{"compound": "H-covered Ru(0001) (θ = 1 ML, fcc sites)", "system": "surface Ru atom (bonded to 3 H and 9 Ru, and to Si of the adsorbate; 0.3 Å above the adsorbate-free surface's top heavy atom) beside reacted SiI4 (split into I3Si (on Ru) and I (on Ru)), coverage 0.99 per nm²", "method": "r2SCAN+rVV10", "remark": "other products may be lower", "Ru-H bond length (min) [Å]": 1.75, "longest Ru–H bond [Å]": 1.77, "length of the shortest ruthenium–ruthenium bond [Å]": 2.69, "longest Ru–Ru bond [Å]": 2.88, "ruthenium–silicon bond distance to the adsorbate [Å]": 2.41}